First-principles data

gas-phase reaction Hf(MeCp)2(CH3)2 + Si(OH)2(OSiH3)2 → Hf(OSi(OH)(OSiH3)2)(MeCp)(CH3)2 + MeCpH, second reactant: a molecular model of a geminal silanol; surface modeled: silica; MeCpH: 1-methylcyclopentadiene by ωB97M-V//ωB97X-D3(BJ) (remark: not checked against measurements; part of the path wasn't followed, so the barrier may be higher) → H(TS) − H(separated reactants) at 298 K on the singlet (S = 0) surface 49.0 kJ/mol
gas-phase reaction SnCl3(NEt2) → SnCl3(NHEt) + C2H4 by PBE0-D3(BJ) (remark: not checked against measurements) → Δ‡H at 298 K (one step) 256.9 kJ/mol, Δ‡S (one step, 298 K, 1 bar) 3 J/(mol K)
the gas-phase reaction SiH3(tBu) → SiH4 + Me2C=CH2 by PBE0-D3(BJ) (remark: not checked against measurements) → Δ‡H at 298 K (one step) 344.7 kJ/mol, Δ‡S (one step, 298 K, 1 bar) 3 J/(mol K)
the gas-phase reaction Sb(OMe)3 → SbH(OMe)2 + HCHO by ωB97M(2)//PBE0-D3(BJ) (remark: not checked against measurements) → Δ‡H at 298 K (one step) 198.5 kJ/mol
the gas-phase reaction W(NtBu)2H(NMe2) → W(NtBu)2 + HNMe2 by PBE0-D3(BJ) (remark: not checked against measurements; the saddle lies below the separated products) → Δ‡H at 298 K (one step) 218.5 kJ/mol, Δ‡S (one step, 298 K, 1 bar) 0 J/(mol K)
gas-phase abstraction Ru(cymene)(chd) + H → Ru(cyclo[C(C(CH3)2)CHCHC(CH3)CHCH])(chd) + H2, chd: 1,3-cyclohexadiene, cymene: p-cymene by PW6B95-D3(BJ)//ωB97X-D3(BJ) (remark: the same calculation in ωB97M-V missed its lab check on activation energies) → enthalpy barrier at 298 K with respect to the free reactants on the doublet potential energy surface 6.5 kJ/mol
the gas-phase reaction MoO2(iPr-amd)2 + NH3 → MoO2(NH2)(iPr-amd) + HiPr-amd, iPr-amd: N,N'-diisopropylacetamidinato by ωB97M-V//PBE0-D3(BJ) (remark: not checked against measurements; the barrier from the reactants' complex may be much higher) → enthalpy of activation at 298 K (one step, relative to separated reactants) 72.6 kJ/mol, Gibbs free energy of activation at 298 K and 1 bar (one step, relative to separated reactants) 127 kJ/mol, Gibbs free energy of activation at 500 K and 1 bar (one step, relative to separated reactants) 162 kJ/mol, Gibbs free energy of activation at 700 K and 1 bar (one step, relative to separated reactants) 196 kJ/mol
gas-phase reaction MoCp2 + HOSiH2OSiH2OH → MoH(OSiH2OSiH2OH)Cp2, second reactant: a molecular model of a pair of neighbouring silanols; surface modeled: silica by PBE0-D3(BJ)//ωB97X-D3(BJ) (remark: not checked against measurements; a proton relay through the neighboring OH wasn't searched, and can be far lower) → H(TS) − H(separated reactants) at 298 K on the singlet (S = 0) surface 0.1 kJ/mol
the gas-phase silylation GeCl4 + Si2H6 → GeCl3SiH3 + SiH3Cl by ωB97M-V//ωB97X-D3(BJ) (remark: not checked against measurements) → H(TS) − H(separated reactants) at 298 K on the singlet (S = 0) surface 219.0 kJ/mol
the gas-phase reaction SiH3Ph → SiH2 + C6H6 by CCSD(T)//PBE0-D3(BJ) (remark: not checked against measurements) → Δ‡H at 298 K (one step) 279.1 kJ/mol
gas-phase reaction GeMe3(NHiPr) → GeHMe3 + HN=CMe2 by PBE0-D3(BJ) (remark: not checked against measurements) → Δ‡H at 298 K (one step) 283.9 kJ/mol, Δ‡S (one step, 298 K, 1 bar) -13 J/(mol K)
the gas-phase protolysis AlH(CH3)2 + N2H4 → Al(NH2NH)(CH3)2 + H2 by PBE0-D3(BJ)//ωB97X-D3(BJ) (remark: the same calculation in ωB97M-V missed its lab check on activation energies) → H(TS) − H(separated reactants) at 298 K on the singlet (S = 0) surface -11.0 kJ/mol
protolytic elimination of CH3CHCH2 from Ir(CH2CHCH2)(CO)3 + HI to form IrI(CO)3 in the gas phase by ωB97M-V//ωB97X-D3(BJ) (remark: this method missed its lab check on activation energies; part of the path wasn't followed, so the barrier may be higher) → H(TS) − H(separated reactants) at 298 K on the singlet (S = 0) surface 31.8 kJ/mol
gas-phase oxidative addition MoCp2 + CH4 → MoH(CH3)Cp2 by r2SCAN-D4//ωB97X-D3(BJ) (remark: the same calculation in ωB97M-V missed its lab check on activation energies) → H(TS) − H(separated reactants) at 298 K on the singlet (S = 0) surface 47.9 kJ/mol
the gas-phase silylation SiH2Cl2 + Si2H6 → SiH3SiHCl2 + SiH4 by ωB97M-V//ωB97X-D3(BJ) (remark: not checked against measurements) → H(TS) − H(separated reactants) at 298 K on the singlet (S = 0) surface 248.4 kJ/mol
gas-phase reaction MoCl5 + cyclo[NHSiH2NHSiH2] → Mo(NHSiH2NHSiH2Cl)Cl4, second reactant: a molecular model of a silazane ring of two Si; surface modeled: silicon nitride by PBE0-D3(BJ)//ωB97X-D3(BJ) (remark: not checked against measurements; a structure keeps a stray imaginary mode) → enthalpy barrier at 298 K with respect to the free reactants on the doublet potential energy surface -59.5 kJ/mol
gas-phase oxidative addition Pt(CH3)2(cod) + HI → PtH(CH3)2(cod)I, cod: 1,5-cyclooctadiene by r2SCAN-D4//ωB97X-D3(BJ) (remark: the same calculation in ωB97M-V missed its lab check on activation energies) → H(TS) − H(separated reactants) at 298 K on the singlet (S = 0) surface 31.0 kJ/mol
metathesis reaction ZrF4 + Si2H6 → ZrHF3 + SiH3SiH2F in the gas phase by ωB97M-V//ωB97X-D3(BJ) (remark: not checked against measurements; the saddle lies below the separated products) → H(TS) − H(separated reactants) at 298 K on the singlet (S = 0) surface 90.3 kJ/mol
gas-phase reaction ZnMe(OMe) → ZnHMe + HCHO by CCSD(T)//PBE0-D3(BJ) (remark: not checked against measurements) → Δ‡H at 298 K (one step) 155.4 kJ/mol
metathesis reaction SiH2I2 + Al(CH3)3 → SiHI2CH3 + AlH(CH3)2 in the gas phase by PBE0-D3(BJ)//ωB97X-D3(BJ) (remark: not checked against measurements) → H(TS) − H(separated reactants) at 298 K on the singlet (S = 0) surface 45.8 kJ/mol
gas-phase reaction Ni(dmap)2 + H2 → NiH(dmap) + Hdmap, dmap: 1-dimethylamino-2-propoxo by PBE0-D3(BJ) (remark: not checked against measurements; the saddle lies below the separated products; a ground state's spin is unsure; the products need a change of spin; oxidative addition wasn't searched) → enthalpy of activation at 298 K (one step, relative to separated reactants) 107.4 kJ/mol, single-step activation entropy from isolated reactants at T = 298 K, p = 1 bar -110 J/(mol K)
bimolecular gas-phase abstraction step H + RuF5 → RuF4 + HF by PBE0-D3(BJ)//ωB97X-D3(BJ) (remark: the same calculation in ωB97M-V missed its lab check on activation energies) → activation enthalpy at 298 K (from separated reactants, quintet path) -34.1 kJ/mol
gas-phase reaction Si3H8 + NH3 → SiH(SiH3)2(NH2) + H2 by ωB97M(2)//PBE0-D3(BJ) (remark: not checked against measurements; the barrier from the reactants' complex may be much higher) → enthalpy of activation at 298 K (one step, relative to separated reactants) 159.5 kJ/mol
gas-phase reaction HfI4 + Si(NH2)4 → Hf(NH2)I3 + SiI(NH2)3, second reactant: a molecular model of an amino group; surface modeled: silicon nitride by PW6B95-D3(BJ)//ωB97X-D3(BJ) (remark: not checked against measurements; the saddle lies below the separated products; another of the model's groups binds in the highest saddle, which may lie too low) → H(TS) − H(separated reactants) at 298 K on the singlet (S = 0) surface -51.9 kJ/mol
gas-phase reaction BMe2(OiPr) → BHMe2 + Me2CO by CCSD(T)//PBE0-D3(BJ) (remark: not checked against measurements) → Δ‡H at 298 K (one step) 209.0 kJ/mol
gas-phase reaction SiH3OCH(CH3)2 → SiHOCH(CH3)2 + H2 by optB88-vdW//PBE0-D3(BJ) (remark: the same calculation in ωB97M-V missed its lab check on main-group barriers) → one-step enthalpy of activation, 298 K 236.6 kJ/mol
gas-phase reaction Ru(tBu-amd)2(CO)2 + H2 → RuH(tBu-amd)(CO)2 + HtBu-amd, tBu-amd: N,N'-di-tert-butylacetamidinato by ωB97M(2)//PBE0-D3(BJ) (remark: not checked against measurements; oxidative addition wasn't searched) → enthalpy of activation at 298 K (one step, relative to separated reactants) 149.8 kJ/mol
gas-phase reaction Pd(hfac)2 + HF → PdF(hfac) + Hhfac, hfac: hexafluoroacetylacetonato by ωB97M-V//PBE0-D3(BJ) (remark: not checked against measurements; the saddle lies below the separated products; the barrier from the reactants' complex may be much higher) → enthalpy of activation at 298 K (one step, relative to separated reactants) 63.9 kJ/mol, Gibbs free energy of activation at 298 K and 1 bar (one step, relative to separated reactants) 101 kJ/mol, Gibbs free energy of activation at 500 K and 1 bar (one step, relative to separated reactants) 127 kJ/mol, Gibbs free energy of activation at 700 K and 1 bar (one step, relative to separated reactants) 154 kJ/mol
the gas-phase reaction Ti(OEt)4 + H2S → Ti(OEt)3(SH) + EtOH by CCSD(T)//PBE0-D3(BJ) (remark: not checked against measurements; the saddle lies below the separated products; the barrier from the reactants' complex may be much higher) → enthalpy of activation at 298 K (one step, relative to separated reactants) 23.4 kJ/mol
gas-phase reaction SiBr2(CH3)2 → SiBr(CH2)(CH3) + HBr by PBE0-D3(BJ) (remark: the same calculation in ωB97M-V missed its lab check on main-group barriers; the saddle lies below the separated products) → one-step enthalpy of activation, 298 K 299.3 kJ/mol, ΔS‡ at 298 K and 1 bar for one step 20 J/(mol K)
gas-phase reaction SiH3CH3 → SiHCH3 + H2 by r2SCAN+rVV10//PBE0-D3(BJ) (remark: the same calculation in ωB97M-V missed its lab check on main-group barriers; the saddle lies below the separated products) → one-step enthalpy of activation, 298 K 239.4 kJ/mol
the gas-phase reaction IrCl3 + H2 → IrHCl2 + HCl by PBE0-D3(BJ)//ωB97M-V (remark: not checked against measurements; oxidative addition wasn't searched) → enthalpy of activation at 298 K (one step, relative to separated reactants) 22.0 kJ/mol